Computed values

- bare ruthenium(0001), reaction Ru(tmm)(CO)3 → Ru(tmm)(CO)3* (between the inhibitors; Ru(tmm)(CO)3 = tricarbonyl(trimethylenemethane)ruthenium) at a full inhibitor layer of (dimethylamino)dimethyl(octyl)silane (bound by SiMe2(nOct)(NMe2) → SiC12H28N* + ½ H2; 1.9 per nm²), A = 1.57 nm², P = 10 Pa: transition-state theory on optB88-vdW//r²SCAN+rVV10 (remark: not checked against measurements; from a constrained structure, not a true saddle; the top may be a constrained point on the way into the layer; with estimated vibrations) log₁₀ of the net reaction rate per surface site (s⁻¹) at 150 °C, side reactions ignored 4.2, log₁₀ of the net reaction rate per surface site (s⁻¹) at 250 °C, side reactions ignored 3.9, log₁₀ of the net reaction rate per surface site (s⁻¹) at 350 °C, side reactions ignored 3.2
- clean (100) surface of TiN, reaction [C5H7O2]* + Mo(CO)6 → [C5H7O2]Mo(CO)5* + CO at a full inhibitor layer of acetylacetone (enol) (bound by Hacac → C5H7O2* + ½ H2; 3.4 per nm²), less one molecule per cell,, A = 1.78 nm², P = 10 Pa: transition-state theory on optB88-vdW//r²SCAN+rVV10 (remark: not checked against measurements; from a constrained structure, not a true saddle; the final products' energy is unknown; with estimated vibrations) log₁₀ of the net reaction rate per surface site (s⁻¹) at 150 °C, side reactions ignored -23.8, log₁₀ of the net reaction rate per surface site (s⁻¹) at 250 °C, side reactions ignored -19.6, log₁₀ of the net reaction rate per surface site (s⁻¹) at 350 °C, side reactions ignored -16.8
- amorphous MoO3 surface bearing 4.1 OH groups per square nanometer, a model of the native oxide on Mo metal, reaction O-H* + Ru(EtCp)2 → O-Ru(EtCp)* + EtCpH (Ru(EtCp)2 = bis(ethylcyclopentadienyl)ruthenium) at a full inhibitor layer of 3-hexyne (bound by hexyne + H* → C6H11*; 2.7 per nm²), less one molecule per cell,, A = 1.46 nm², P = 10 Pa: transition-state theory on optB88-vdW//r²SCAN+rVV10 (remark: not checked against measurements; an unconfirmed saddle; one patch of a glass that a learned potential made; the separated products may be too high; with estimated vibrations) log₁₀ of the net reaction rate per surface site (s⁻¹) at 150 °C, side reactions ignored -11.7, log₁₀ of the net reaction rate per surface site (s⁻¹) at 250 °C, side reactions ignored -9.7, log₁₀ of the net reaction rate per surface site (s⁻¹) at 350 °C, side reactions ignored -8.3
- clean (100) surface of TiC, reaction Hf(NMe2)4 → C8H23HfN4* + H* (by C-H scission; Hf(NMe2)4 = tetrakis(dimethylamido)hafnium) at a full inhibitor layer of butanethiol (bound by BuSH → C4H9S* + H*; 2.5 per nm²), A = 1.21 nm², P = 10 Pa: transition-state theory on rev-vdW-DF2//r²SCAN+rVV10 (remark: not checked against measurements; an unconfirmed saddle; the product can fall back, so it assumes a further step that takes 1 s; with estimated vibrations) log₁₀ of the net reaction rate per surface site (s⁻¹) at 150 °C, side reactions ignored -21.4, log₁₀ of the net reaction rate per surface site (s⁻¹) at 250 °C, side reactions ignored -20.9, log₁₀ of the net reaction rate per surface site (s⁻¹) at 350 °C, side reactions ignored -20.5
- amorphous Si3N4, surface groups: 4.3 NH2/nm² + 4.3 NH/nm², reaction N-H* + Ru(EtCp)2 → N-Ru(EtCp)* + EtCpH (Ru(EtCp)2 = bis(ethylcyclopentadienyl)ruthenium) at a full inhibitor layer of pinacolborane (bound by HBpin + H* → BC6H12O2* + H2; 1.7 per nm²), A = 1.16 nm², P = 10 Pa: transition-state theory on r²SCAN+rVV10 (remark: not checked against measurements; its edge-sharing tetrahedra may be unusually reactive; one patch of a glass that a learned potential made; the slab has a lower form; with estimated vibrations) log₁₀ of the net reaction rate per surface site (s⁻¹) at 150 °C, side reactions ignored -26.6, log₁₀ of the net reaction rate per surface site (s⁻¹) at 250 °C, side reactions ignored -20.8, log₁₀ of the net reaction rate per surface site (s⁻¹) at 350 °C, side reactions ignored -17.0
- a-HfO2 with an OH site density of 6.7 sites/nm², reaction O-[C3H9Si]* + InMe3 → O-InMe2* + [C3H9Si]Me (InMe3 = trimethylindium) at a full inhibitor layer of (dimethylamino)trimethylsilane (bound by SiMe3(NMe2) + H* → SiC3H9* + C2H7N; 2.5 per nm²), A = 1.19 nm², P = 10 Pa: transition-state theory on r²SCAN+rVV10 (remark: not checked against measurements; from a constrained structure, not a true saddle; one patch of a glass that a learned potential made; with estimated vibrations) log₁₀ of the net reaction rate per surface site (s⁻¹) at 150 °C, side reactions ignored -15.8, log₁₀ of the net reaction rate per surface site (s⁻¹) at 250 °C, side reactions ignored -13.5, log₁₀ of the net reaction rate per surface site (s⁻¹) at 350 °C, side reactions ignored -11.9
- model of the native oxide film on cobalt, wurtzite CoO(0001) with bridging OH at a surface density of 5.7 nm⁻², reaction O-H* + MoO2Cl2 → O-MoO2Cl* + HCl at a full inhibitor layer of butylphosphonic acid (bound by BuPO3H2 → PC4H10O3* + H*; 2.8 per nm²), less one molecule per cell,, A = 1.40 nm², P = 10 Pa: transition-state theory on rev-vdW-DF2//r²SCAN+rVV10 (remark: not checked against measurements; this method nearly closes the oxide's gap; with estimated vibrations) log₁₀ of the net reaction rate per surface site (s⁻¹) at 250 °C, side reactions ignored 4.2, log₁₀ of the net reaction rate per surface site (s⁻¹) at 400 °C, side reactions ignored 4.2, log₁₀ of the net reaction rate per surface site (s⁻¹) at 550 °C, side reactions ignored 4.1
- amorphous WO3 with 4.1 OH per nm² (a model of tungsten's native oxide), carrying the product of O-H* + Ru(EtCp)(NC4H4) → O-Ru(EtCp)* + pyrrole, reaction Ru(EtCp)* + H2 → RuH* + EtCpH, A = 1.46 nm², P = 10 Pa: transition-state theory on optB88-vdW//r²SCAN+rVV10 (remark: not checked against measurements; a lower path may exist; a structure isn't fully relaxed; includes a rearrangement of the surface; one patch of a glass that a learned potential made; the product can fall back, so it assumes a further step that takes 1 s; the reference surface relaxed to a lower form; with estimated vibrations) log₁₀ of the net reaction rate per surface site (s⁻¹) at 150 °C, side reactions ignored -16.0, log₁₀ of the net reaction rate per surface site (s⁻¹) at 250 °C, side reactions ignored -15.1, log₁₀ of the net reaction rate per surface site (s⁻¹) at 350 °C, side reactions ignored -14.5, log₁₀ of the net reaction rate per surface site (s⁻¹) at 450 °C, side reactions ignored -14.1
- bare tungsten(110), reaction Ru(tmm)(CO)3 → C7H5O3Ru* + H* (by C-H scission; Ru(tmm)(CO)3 = tricarbonyl(trimethylenemethane)ruthenium) at a full inhibitor layer of ethanol (bound by EtOH → C2H5O* + ½ H2; 6.7 per nm²), A = 1.48 nm², P = 10 Pa: transition-state theory on r²SCAN+rVV10 (remark: not checked against measurements; assumes that the H is carried off; from a constrained structure, not a true saddle; the inhibitors move aside, over an unknown barrier; the top may be a constrained point on the way into the layer; with estimated vibrations) log₁₀ of the net reaction rate per surface site (s⁻¹) at 150 °C, side reactions ignored -31.7, log₁₀ of the net reaction rate per surface site (s⁻¹) at 250 °C, side reactions ignored -26.3, log₁₀ of the net reaction rate per surface site (s⁻¹) at 350 °C, side reactions ignored -22.6
- hydroxylated m-ZrO2(-111) with 4.5 bridging OH/nm², reaction O-H* + MoO2(acac)2 → O-MoO(OH)(acac)2* (MoO2(acac)2 = bis(acetylacetonato)dioxomolybdenum), A = 1.33 nm², P = 10 Pa: transition-state theory on HSE06-D3(BJ)//r²SCAN+rVV10 (remark: r2SCAN+rVV10 missed its lab check on sticking probabilities; crowded by its periodic images; includes a rearrangement of the surface; other bonds change too; the product can fall back, so it assumes a further step that takes 1 s; with estimated vibrations) log₁₀ of the net reaction rate per surface site (s⁻¹) at 150 °C, side reactions ignored -4.6, log₁₀ of the net reaction rate per surface site (s⁻¹) at 250 °C, side reactions ignored -1.4, log₁₀ of the net reaction rate per surface site (s⁻¹) at 350 °C, side reactions ignored -1.1, log₁₀ of the net reaction rate per surface site (s⁻¹) at 450 °C, side reactions ignored -3.3
- hydroxylated wurtzite ZnO(0001), with 5.6 bridging OH per nm², reaction O-H* + Hf(NMe2)4 → O-Hf(NMe2)3* + HNMe2 (Hf(NMe2)4 = tetrakis(dimethylamido)hafnium) at a full inhibitor layer of aniline (bound by aniline + OH* → C6H6N* + H2O; 4.9 per nm²), 1.44 nm² cell, gas at 10 Pa: transition-state theory on HSE06-D3(BJ)//r²SCAN+rVV10 (remark: not checked against measurements; from a constrained structure, not a true saddle; its electronic state is in doubt; the final products' energy is unknown; the polar slab has an unscreened field; with estimated vibrations) log₁₀ of the net reaction rate per surface site (s⁻¹) at 150 °C, side reactions ignored -85.0, log₁₀ of the net reaction rate per surface site (s⁻¹) at 250 °C, side reactions ignored -70.2, log₁₀ of the net reaction rate per surface site (s⁻¹) at 350 °C, side reactions ignored -60.2
- bare Cu(111), reaction [C3H2N2]H* + Ru(EtCp)2 → [C3H2N2]Ru(EtCp)* + EtCpH (Ru(EtCp)2 = bis(ethylcyclopentadienyl)ruthenium) at a full inhibitor layer of imidazole (bound by imidazole → C3H3N2* + ½ H2; 6.1 per nm²), less one molecule per cell,, 1.48 nm² cell, gas at 10 Pa: transition-state theory on r²SCAN+rVV10 (remark: not checked against measurements; a higher saddle may lie on the way; a spectator ligand has slipped on or left its metal; an unconfirmed saddle; the separated products may be too high; with estimated vibrations) log₁₀ of the net reaction rate per surface site (s⁻¹) at 150 °C, side reactions ignored -34.8, log₁₀ of the net reaction rate per surface site (s⁻¹) at 250 °C, side reactions ignored -28.2, log₁₀ of the net reaction rate per surface site (s⁻¹) at 350 °C, side reactions ignored -23.8